Compound, Space group, Functional, Volume per atom [Å3/atom]
hexagonal PaAuSn, "P63/mmc, hexagonal", PBEsol, 21.8
trigonal BaMgO2, "P3121, trigonal", r2SCAN, 17.0